Simulation summary

DFT-PBEsol gives antiferrodistortive SrTiO$_{3}$ (+2% axial strain in the [001] direction) a lowest zone-center optical phonon frequency (negative if imaginary) of -178.8 cm-1.
DFT-PBEsol predicts that Al1 In1 O3 in R3c, No. 161 has a lowest zone-center optical phonon frequency (negative if imaginary) of 144.9 cm-1 and an average high-frequency dielectric constant of 4.213.
CHGNet 0.3.0 (machine-learned potential) gives Fe1 La2 O6 Sc1 in R-3, No. 148 (remark: not the ground state) a lowest zone-center optical phonon frequency (negative if imaginary) of -57.79 cm-1.
DFT-PBEsol predicts that As1 C1 Ca1 N1 in R3m, No. 160 has a lowest zone-center optical phonon frequency (negative if imaginary) of 100.0 cm-1.
EAM (force field) gives Al1 Ni1 in R-3m, No. 166 (ε$_{biax}$ = -0.8% in the (0001) plane) a lowest zone-center optical phonon frequency (negative if imaginary) of 195.7 cm-1.
MACE-MPA-0 (machine-learned potential) predicts that Cu3 Se1 Te2 in P-6m2, No. 187 has a lowest zone-center optical phonon frequency (negative if imaginary) of -58.77 cm-1.
AM05 gives cubic PbHfO3 in Pm-3m a lowest zone-center optical phonon frequency (negative if imaginary) of -89.07 cm-1.
DFT-PBE gives C1 O4 Si1 in P4/nbm, No. 125 a lowest zone-center optical phonon frequency (negative if imaginary) of -235.4 cm-1.
SevenNet-l3i5 (machine-learned potential) predicts that Br3 Pb1 Tl1 in Pm-3m, No. 221 has a lowest zone-center optical phonon frequency (negative if imaginary) of -39.87 cm-1.
DFT (r2SCAN) gives Ti3CN2 in P-3m1 (+1.5% biaxial strain in the (0001) plane) a lowest zone-center optical phonon frequency (negative if imaginary) of 161.3 cm-1.
DFT-PBE predicts that Ge2 Nb1 in I4/mmm, No. 139 has a lowest zone-center optical phonon frequency (negative if imaginary) of 155.5 cm-1.
PET-MAD-S 1.6 (machine-learned potential) predicts that rocksalt RbH (ε$_{biax}$ = +1.5% in the (001) plane) has a lowest zone-center optical phonon frequency (negative if imaginary) of 401.3 cm-1.
DFT (LDA) gives Cu2InGaO4 in P-3m1 a lowest zone-center optical phonon frequency (negative if imaginary) of 45.55 cm-1.
DFT-PBEsol gives Na3As-type Na$_{3}$Sb (ε$_{biax}$ = +0.8% in the (0001) plane) a lowest zone-center optical phonon frequency (negative if imaginary) of 43.54 cm-1.
GFN1-xTB (tight binding) gives Ge4 Si7 Sn1 in Cm, No. 8 a lowest zone-center optical phonon frequency (negative if imaginary) of 39.58 cm-1.
DFT-PBE gives B1 In1 N2 in P-4m2, No. 115 (+1% axial strain in the [110] direction) a lowest zone-center optical phonon frequency (negative if imaginary) of 238.2 cm-1.
SevenNet-l3i5 (machine-learned potential) predicts that wurtzite HgTe (+2.4% biaxial strain in (11-20), no Poisson relaxation) has a lowest zone-center optical phonon frequency (negative if imaginary) of 23.77 cm-1.
SevenNet-l3i5 (machine-learned potential) gives Mg2SnSiN4 in C2 a lowest zone-center optical phonon frequency (negative if imaginary) of 112.2 cm-1.
PBE+D3(BJ) gives ordered ZnSe$_{0.5}$S$_{0.5}$ in P-4m2, No. 115 (ε$_{biax}$ = +2% in the (001) plane) a lowest zone-center optical phonon frequency (negative if imaginary) of 77.11 cm-1.
rSCAN predicts that cubic SrHfO$_{3}$ (under an applied pressure of 4 GPa) has a lowest zone-center optical phonon frequency (negative if imaginary) of 54.66 cm-1.
DFT-PBE predicts that C1 Ru1 Zr1 in P-62m, No. 189 has a lowest zone-center optical phonon frequency (negative if imaginary) of 127.5 cm-1.
DFT (r2SCAN) predicts that ordered InP$_{0.5}$As$_{0.5}$ in P3m1, No. 156 (ε$_{biax}$ = +3% in the (0001) plane) has a lowest zone-center optical phonon frequency (negative if imaginary) of 31.38 cm-1.
MACE-MPA-0 (machine-learned potential) gives NbTi2Al6 in C222 a lowest zone-center optical phonon frequency (negative if imaginary) of -69.17 cm-1.
DFT-PBE predicts that ordered AlP$_{0.5}$Sb$_{0.5}$ in P-4m2, No. 115 (+2.4% axial strain in the [100] direction) has a lowest zone-center optical phonon frequency (negative if imaginary) of 99.79 cm-1.